First-principles data

## Ba₂TeCl₂ (P3̄m1, no. 164)
DFT-PBEsol results
remark: doubtful
hole mass (harmonic mean over directions): 1.688 m_e

## ScAl4Sb2P3 (P1)
DFT-PBEsol results
hole mass (harmonic mean over directions): 0.517 m_e
shear modulus (Hill average): 21.97 GPa
Young's modulus (Hill average): 59.17 GPa
highest zone-centre vibration of the computed cell: 415.6 cm⁻¹
energy of mixing from ScAl4P5 and ScAl4Sb5 in the I-4 structure: 26.65 meV/atom
Poisson's ratio (Hill average): 0.347

## Cd2HgZn3Te6 (P3m1)
mTASK results
hole mass (harmonic mean over directions): 0.280 m_e

## K₂Li₄BiAs (Pmm2, no. 25)
rSCAN results
hole mass (harmonic mean over directions): 0.284 m_e

## BaSrZnO2Br2 (Cm)
MS-PBEl results
hole mass (harmonic mean over directions): 2.259 m_e

## Mg2GeS4 (I-42m)
r2SCAN+rVV10 results
hole mass (harmonic mean over directions): 1.569 m_e

## ThOHI (R3̄m, no. 166)
r2SCAN+D4 results
hole mass (harmonic mean over directions): 1.147 m_e

## Ca₂LaFeO₆ (Fm3̄m, no. 225)
EV93 results
remark: not the ground state; doubtful
hole mass (harmonic mean over directions): 1.994 m_e

## K₂SCl₆ (Fm3̄m, no. 225)
DFT-r2SCAN results
hole mass (harmonic mean over directions): 1.929 m_e

## K₂TiTeO₆ (Fm3̄m, no. 225)
MGGAC results
remark: doubtful
hole mass (harmonic mean over directions): 1.296 m_e

## TlIn₂H₃F₆ (C2/m, no. 12)
DFT-r2SCAN results
remark: doubtful
hole mass (harmonic mean over directions): 2.299 m_e

## LiAgTa₂S₆ (R3, no. 146)
DFT-PBEsol results
remark: doubtful
hole mass (harmonic mean over directions): 0.864 m_e

## BaTiN₂ (P4/nmm, no. 129)
DFT (LDA) results
remark: doubtful
hole mass (harmonic mean over directions): 0.721 m_e

## LuAg₂GaS₄ (I4̄, no. 82)
MS-B86bl results
hole mass (harmonic mean over directions): 2.161 m_e

## Li₂CdSiSeSTe₂ (Cm, no. 8)
DFT (LDA) results
remark: doubtful
hole mass (harmonic mean over directions): 0.664 m_e

## Lu₂O₂S (P6₃/mmc, no. 194)
DFT-r2SCAN results
hole mass (harmonic mean over directions): 1.110 m_e